1. hexagonal Ca3CoN3 in P6_3/m, no. 176, start: r²SCAN: spin-polarised G₀W₀@r2SCAN lowest empty d level relative to the conduction band minimum (G0W0 on top of r²SCAN) 0.00 eV
2. orthorhombic Cs4CoTiO6 in Amm2, no. 38, start: r²SCAN: spin-polarised G₀W₀@r2SCAN lowest empty d level relative to the conduction band minimum (G0W0 on top of r²SCAN) 0.00 eV
3. rhombohedral FeRhO3 in R3c, no. 161, start: r²SCAN: spin-polarised G₀W₀@r2SCAN lowest empty d level relative to the conduction band minimum (G0W0 on top of r²SCAN) 0.00 eV
4. rhombohedral NiPdO3 in R-3, no. 148, start: r²SCAN: spin-polarised G₀W₀@r2SCAN lowest empty d level relative to the conduction band minimum (G0W0 on top of r²SCAN) 0.00 eV
5. CuScO3 in Pnma, start: r²SCAN: spin-polarised G₀W₀@r2SCAN lowest empty d level relative to the conduction band minimum (G0W0 on top of r²SCAN) 0.00 eV
6. chalcopyrite copper iron sulfide, start: r²SCAN: spin-polarised G₀W₀@r2SCAN lowest empty d level relative to the conduction band minimum (G0W0 on top of r²SCAN) 0.00 eV
7. cubic VGa3Sb4 in P-43m, no. 215, start: r²SCAN: spin-polarised G₀W₀@r2SCAN lowest empty d level relative to the conduction band minimum (G0W0 on top of r²SCAN) 0.08 eV